| formula | space group | functional | result |
|---|---|---|---|
| Na2MgF4 | I4/mmm, no. 139 | r²SCAN | volume 12.5 Å³ per atom |
| CsBTeS | C2/m, no. 12 | r2SCAN+rVV10 | static relative permittivity 5.9 |
| NaPd4InSi | P4/mmm, no. 123 | PBEsol | electron-phonon resistivity at 300 K along the direction of highest conductivity 4.15 micro-ohm cm; ratio of the largest to the smallest principal resistivity 2.17; phonon-limited electrical resistivity at 77 K from the Ziman formula 1.17 micro-ohm cm; phonon-limited temperature coefficient of resistivity α (300 K) 0.36 % per K; τ_Drude(300 K) 23.7 fs; unscreened plasma energy ħω_p calculated with the PBEsol functional 5.65 eV |
| Ba2Ag2Pb | Immm | r²SCAN | magnetization M 0.00 Bohr magnetons per atom |